Computed values

When NbRbO3 (Pm-3m) is calculated with r2SCAN with spin-orbit coupling, the Rashba coefficient of the conduction edge in r2SCAN is 0.00 eV Å and the valley splitting of the valence edge in r2SCAN is 0.000 meV.

We ran r2SCAN with spin-orbit coupling on Hg3BrF5 (Cm) and found that its Rashba coefficient of the conduction edge in r2SCAN is 0.14 eV Å, its share of the conduction edge's spins on one axis in r2SCAN is 66 %, its overall share of the conduction edge's spins on one axis in r2SCAN is 65 % and its valley splitting of the valence edge in r2SCAN is 0.000 meV.

We ran r2SCAN with spin-orbit coupling on CdIBr (Pmc21) and found that its Rashba coefficient of the conduction edge in r2SCAN is 0.42 eV Å, its share of the conduction edge's spins on one axis in r2SCAN is 74 %, its overall share of the conduction edge's spins on one axis in r2SCAN is 74 % and its valley splitting of the valence edge in r2SCAN is 0.000 meV.

We ran r2SCAN with spin-orbit coupling on CsBiF4 (Cmc21) and found that its Rashba coefficient of the conduction edge in r2SCAN is 0.98 eV Å, its share of the conduction edge's spins on one axis in r2SCAN is 100 %, its overall share of the conduction edge's spins on one axis in r2SCAN is 100 % and its valley splitting of the valence edge in r2SCAN is 0.000 meV.

We ran r2SCAN with spin-orbit coupling on Ga2Hg3Te5Cl2 (Amm2) and found that its Rashba coefficient of the conduction edge in r2SCAN is 1.30 eV Å, its share of the conduction edge's spins on one axis in r2SCAN is 93 %, its overall share of the conduction edge's spins on one axis in r2SCAN is 93 % and its valley splitting of the valence edge in r2SCAN is 0.000 meV.

When HgInTe2Br (Pmn21) is calculated with r2SCAN with spin-orbit coupling, the Rashba coefficient of the conduction edge in r2SCAN is 0.83 eV Å, the share of the conduction edge's spins on one axis in r2SCAN is 85 %, the overall share of the conduction edge's spins on one axis in r2SCAN is 85 % and the valley splitting of the valence edge in r2SCAN is 0.000 meV.

When Al(SeH)Se (Pm) is calculated with r2SCAN with spin-orbit coupling, the Rashba coefficient of the conduction edge in r2SCAN is 0.15 eV Å, the share of the conduction edge's spins on one axis in r2SCAN is 96 %, the overall share of the conduction edge's spins on one axis in r2SCAN is 96 % and the valley splitting of the valence edge in r2SCAN is 0.000 meV.

We ran r2SCAN with spin-orbit coupling on LaLi2SbTe4 (C2) and found that its Rashba coefficient of the conduction edge in r2SCAN is 0.72 eV Å, its share of the conduction edge's spins on one axis in r2SCAN is 60 %, its overall share of the conduction edge's spins on one axis in r2SCAN is 54 % and its valley splitting of the valence edge in r2SCAN is 0.000 meV.

We ran r2SCAN with spin-orbit coupling on HgCaSrSbAs (Cmc21) and found that its Rashba coefficient of the conduction edge in r2SCAN is 1.20 eV Å, its share of the conduction edge's spins on one axis in r2SCAN is 91 %, its overall share of the conduction edge's spins on one axis in r2SCAN is 90 % and its valley splitting of the valence edge in r2SCAN is 0.000 meV.

When TlGeI2Cl (Pc) is calculated with r2SCAN with spin-orbit coupling, the Rashba coefficient of the conduction edge in r2SCAN is 1.22 eV Å, the share of the conduction edge's spins on one axis in r2SCAN is 99 %, the overall share of the conduction edge's spins on one axis in r2SCAN is 97 % and the valley splitting of the valence edge in r2SCAN is 0.000 meV.

When Sn2(BO3)Cl (P321) is calculated with r2SCAN with spin-orbit coupling, the Rashba coefficient of the conduction edge in r2SCAN is 0.29 eV Å, the share of the conduction edge's spins on one axis in r2SCAN is 98 %, the overall share of the conduction edge's spins on one axis in r2SCAN is 97 % and the valley splitting of the valence edge in r2SCAN is 0.000 meV.

When Ge3Se2Br2 (P21) is calculated with r2SCAN with spin-orbit coupling, the Rashba coefficient of the conduction edge in r2SCAN is 0.14 eV Å, the share of the conduction edge's spins on one axis in r2SCAN is 60 %, the overall share of the conduction edge's spins on one axis in r2SCAN is 60 % and the valley splitting of the valence edge in r2SCAN is 0.000 meV.